First-principles data

Co3PtNi2 [P2/m] by DFT-LDA (remark: doubtful: it includes the strain energy of another functional's geometry) -> formation energy from the elements 0.05 eV per atom
YGaO3 [P4mm] by rev-vdW-DF2 -> formation energy from the elements -2.79 eV per atom
Pt2Ni3Si4 [P3m1] by AM05 (remark: doubtful: it includes the strain energy of another functional's geometry) -> formation energy from the elements -0.41 eV per atom
Cu2MgI4 [Cmmm] by HSE -> formation energy from the elements -0.66 eV per atom
BiAsS3 [R3m] by rVV10 -> formation energy from the elements -0.31 eV per atom
Ta2W3Al2 [R-3m] by SCAN+rVV10 -> formation energy from the elements -0.02 eV per atom
TiSiO4 [P2_1] by GAM (remark: doubtful: it includes the strain energy of another functional's geometry) -> formation energy from the elements -2.62 eV per atom
C16H10ZnN4O2 [P-1] by rVV10 -> formation energy from the elements -0.17 eV per atom
PtWS4 [R-3m] by PET-OMat-S (machine-learned potential) (remark: doubtful: it includes the strain energy of another functional's geometry) -> formation energy from the elements -0.39 eV per atom
Ti2SSe3, two-dimensional structure by r²SCAN -> formation energy from the elements -1.34 eV per atom
MgInSnAs [P4mm] by HSE (remark: doubtful: it includes the strain energy of another functional's geometry) -> formation energy from the elements -0.07 eV per atom
Ni2Se3 [R-3] by DFT-LDA (remark: doubtful: it includes the strain energy of another functional's geometry) -> formation energy from the elements -0.32 eV per atom
Na2HCl [P4/mmm] by HSE -> formation energy from the elements -1.00 eV per atom
NiPt6In [P4/mmm] by GGA-PBEsol -> formation energy from the elements -0.19 eV per atom
Nb2Ni2GeSi [Pmc2_1] by LAK (remark: doubtful: it includes the strain energy of another functional's geometry) -> formation energy from the elements -0.56 eV per atom
CeS2 [P4/nmm] by GGA-PBEsol -> formation energy from the elements -1.79 eV per atom [expt.: CeS2 (phase not stated): formation enthalpy = -618.2 kJ/mol (298 K)]
Cu2CdGeSe2Te2 [Fmm2] by PET-OMAD-S (machine-learned potential) -> formation energy from the elements -0.20 eV per atom
ZrHfSnSe6 [P3m1] by r²SCAN+rVV10 -> formation energy from the elements -1.19 eV per atom
YbMn2Sn2 [I4/mmm] by r²SCAN (remark: not the ground state; doubtful) -> formation energy from the elements -0.35 eV per atom
CsLiOsO4 [I-4] by GGA-PBEsol -> formation energy from the elements -1.37 eV per atom
MoMnCo6 [P-6m2] by N12 (remark: doubtful: it includes the strain energy of another functional's geometry) -> formation energy from the elements 0.03 eV per atom
Ca3Ag2Sn2As4 [P-3m1] by TM (remark: doubtful: it includes the strain energy of another functional's geometry) -> formation energy from the elements -0.61 eV per atom
GeSSe [I212121] by PET-OMAD-S (machine-learned potential) -> formation energy from the elements -0.28 eV per atom
V3CoGaTe8 [R3m] by SevenNet-0 (machine-learned potential) -> formation energy from the elements -0.31 eV per atom
HfTiTa2Si4 [Pmmm] by GGA-PBEsol -> formation energy from the elements -0.43 eV per atom
CoNiSn [P-62m] by r²SCAN -> formation energy from the elements 0.27 eV per atom
PbZnTe2 [I-42d] by DFT-LDA (remark: doubtful: it includes the strain energy of another functional's geometry) -> formation energy from the elements -0.16 eV per atom
Al2B3N3As2 [R3m] by DFT-LDA (remark: doubtful: it includes the strain energy of another functional's geometry) -> formation energy from the elements -0.58 eV per atom
GeTe2 [P41212] by r²SCAN -> formation energy from the elements 0.02 eV per atom
NbCo3Al2 [P4/mmm] by GGA-PBEsol -> formation energy from the elements -0.47 eV per atom
NbSnPtS6 [R3] by r²SCAN+rVV10 -> formation energy from the elements -0.69 eV per atom
LiAgSO4 [I-4] by PBEsol+D3(BJ) -> formation energy from the elements -1.45 eV per atom